DFT results

formula & symmetry & case & method & remark & Voronoi spin population of the atom [electrons] \\
\hline
Si & - & Zn–O complex (Zn$_\text{Si}$–O$_\text{i}$), charge -1, spin 1/2, about Cs symmetry, nucleus: Si with 4 Si at 2.35 to 2.36 Å, 7.27 Å from the atom with the most spin & PBEsol on HSE06 geometries & - & 0.033 \\
4H-SiC & P63mc & vacancy of Si next to interstitial F, 4H polytype, charge 0, spin 3/2, on the hexagonal site of Si, about Cs symmetry, nucleus: C with 3 Si at 1.83 to 1.84 Å, with the most spin, mean of 3 alike & r²SCAN on HSE06 geometries & a state with opposed spins is lower; not HSE06's ground state & 0.737 \\
monoclinic HfO$_{2}$ & - & C interstitial, charge +1, spin 1/2, about C1 symmetry, nucleus: Hf with 7 O at 2.07 to 2.22 Å and 1 C at 2.39 Å, 2.39 Å from the atom with the most spin & DD-PBE0 on HSE06 geometries & - & 0.077 \\